{"formula": "U2CeK3O9", "sg": "P3m1, trigonal", "xc": "r2SCAN+U", "electron DOS effective mass [m_0]": 30, "conduction band effective density of states Nc at 300 K [per cm³]": 4.1e+21, "E(next same-spin CB) − E(lowest CB) [eV]": 0.02, "ΔE from CBM to opposite-spin CBM [eV]": 0.02, "valence-band density-of-states effective mass [m_0]": 25, "effective density of states in the valence band at 300 K [per cm³]": 3.2e+21}
{"formula": "CeI2Br6", "sg": "C2/c, monoclinic", "xc": "r2SCAN+rVV10", "electron DOS effective mass [m_0]": 32, "conduction band effective density of states Nc at 300 K [per cm³]": 4.5e+21, "gap to the next-higher conduction band [eV]": 0.00, "valence-band hole effective mass [m_0]": 5.0, "valence-band density-of-states effective mass [m_0]": 4.5, "effective density of states in the valence band at 300 K [per cm³]": 2.4e+20}
{"formula": "AgGdS2", "sg": "P4_12_12, tetragonal", "xc": "r2SCAN meta-GGA", "electron DOS effective mass [m_0]": 7.2, "conduction band effective density of states Nc at 300 K [per cm³]": 4.8e+20, "E(next same-spin CB) − E(lowest CB) [eV]": 0.00, "valence-band hole effective mass [m_0]": 1.4, "valence-band density-of-states effective mass [m_0]": 2.4, "effective density of states in the valence band at 300 K [per cm³]": 9.5e+19}
{"formula": "EuNaFr2Cl6", "sg": "Fm-3m, cubic", "xc": "r2SCAN+rVV10", "electron DOS effective mass [m_0]": 3.4, "conduction band effective density of states Nc at 300 K [per cm³]": 1.6e+20, "ΔE from CBM to opposite-spin CBM [eV]": 4.04, "valence-band hole effective mass [m_0]": 3.6, "valence-band density-of-states effective mass [m_0]": 4.3, "effective density of states in the valence band at 300 K [per cm³]": 2.2e+20}
{"formula": "AuCd2Li3O6", "sg": "C2/m, monoclinic", "xc": "r2SCAN meta-GGA", "electron DOS effective mass [m_0]": 1.4, "conduction band effective density of states Nc at 300 K [per cm³]": 4e+19, "gap to the next-higher conduction band [eV]": 0.42, "valence-band hole effective mass [m_0]": 2.0, "valence-band density-of-states effective mass [m_0]": 3.6, "effective density of states in the valence band at 300 K [per cm³]": 1.7e+20}
{"formula": "CrTa2O5N", "sg": "Pmn21", "xc": "r2SCAN+U", "electron DOS effective mass [m_0]": 1.2, "conduction band effective density of states Nc at 300 K [per cm³]": 3.4e+19, "E(next same-spin CB) − E(lowest CB) [eV]": 0.16, "valence-band hole effective mass [m_0]": 5.9, "valence-band density-of-states effective mass [m_0]": 7.2, "effective density of states in the valence band at 300 K [per cm³]": 4.9e+20}
{"formula": "NpAgSbS4", "sg": "Imma, orthorhombic", "xc": "r2SCAN+rVV10", "electron DOS effective mass [m_0]": 11, "conduction band effective density of states Nc at 300 K [per cm³]": 8.6e+20, "E(next same-spin CB) − E(lowest CB) [eV]": 0.00, "valence-band hole effective mass [m_0]": 0.47, "valence-band density-of-states effective mass [m_0]": 0.46, "effective density of states in the valence band at 300 K [per cm³]": 7.7e+18}
{"formula": "NiMgCs2Cl6", "sg": "P-3m1, trigonal", "xc": "r2SCAN+U+rVV10", "electron DOS effective mass [m_0]": 12, "conduction band effective density of states Nc at 300 K [per cm³]": 1.1e+21, "E(next same-spin CB) − E(lowest CB) [eV]": 0.00, "valence-band hole effective mass [m_0]": 3.3, "valence-band density-of-states effective mass [m_0]": 4.9, "effective density of states in the valence band at 300 K [per cm³]": 2.7e+20}
{"formula": "C18H15ClO4", "sg": "P2_1, monoclinic", "xc": "r2SCAN+rVV10", "electron DOS effective mass [m_0]": 8.1, "conduction band effective density of states Nc at 300 K [per cm³]": 5.8e+20, "gap to the next-higher conduction band [eV]": 0.00, "valence-band density-of-states effective mass [m_0]": 21, "effective density of states in the valence band at 300 K [per cm³]": 2.3e+21, "energy separation between the two highest valence bands [eV]": 0.00}
{"formula": "HgGeAsBr", "sg": "P3m1, trigonal", "xc": "r2SCAN+rVV10", "electron DOS effective mass [m_0]": 1.4, "conduction band effective density of states Nc at 300 K [per cm³]": 4.4e+19, "gap to the next-higher conduction band [eV]": 0.85, "valence-band hole effective mass [m_0]": 0.54, "valence-band density-of-states effective mass [m_0]": 2.8, "effective density of states in the valence band at 300 K [per cm³]": 1.2e+20}
{"formula": "K5NaBr6", "sg": "C2/m", "xc": "r2SCAN+rVV10", "electron DOS effective mass [m_0]": 0.38, "conduction band effective density of states Nc at 300 K [per cm³]": 5.8e+18, "gap to the next-higher conduction band [eV]": 1.89, "valence-band hole effective mass [m_0]": 3.1, "valence-band density-of-states effective mass [m_0]": 4.7, "effective density of states in the valence band at 300 K [per cm³]": 2.5e+20}
{"formula": "ZnCrF5", "sg": "C2/c", "xc": "r2SCAN+U", "electron DOS effective mass [m_0]": 1.7, "conduction band effective density of states Nc at 300 K [per cm³]": 5.8e+19, "E(next same-spin CB) − E(lowest CB) [eV]": 0.42, "ΔE from CBM to opposite-spin CBM [eV]": 1.22, "valence-band hole effective mass [m_0]": 9.8, "valence-band density-of-states effective mass [m_0]": 6.2}